Computed values

crystal  system  functional  remark  result
sapphire (aluminium oxide)  vacant aluminum site (Vac_Al), charge -2, spin 1/2, about C1 symmetry, nucleus: Al with 6 O at 1.91 to 1.93 Å, part of the defect, 3.76 Å from the atom with the most spin  r²SCAN on HSE06 geometries  -  ²⁷Al quadrupolar coupling constant 3.52 MHz; N↑ − N↓ in the atom's Voronoi cell 0.000 electrons
gas-phase reaction MoCpEt(CO)3 + H2 → MoCpH(CO)3 + C2H6  -  r²SCAN-D4//PBE0-D3(BJ)  not checked against measurements; oxidative addition wasn't searched  enthalpy of activation at 298 K (one step, relative to separated reactants) 178.0 kJ/mol
SiH4 on (2×2)-reconstructed InP(100) with one H per surface P dimer  molecularly adsorbed at 0.72 per nm²  r²SCAN+rVV10  -  closest nonbonded contact between adsorbate H and surface In 3.17 angstrom; maximum change in Si–H bond length upon adsorption 0.007 angstrom
fcc-Rh(111)/Os2Al3-structured Ru2Al3(110) heterointerface  bottom-up sequence, lattice matching 15:3 (surface cells), largest strain 1.5%, in-plane rotation of close-packed rows 25° per successive crystal  DFT (PBEsol)  the same calculation in r2SCAN missed its lab check; an idealized interface  work of adhesion between bottom Rh and top Ru2Al3 4.22 J/m²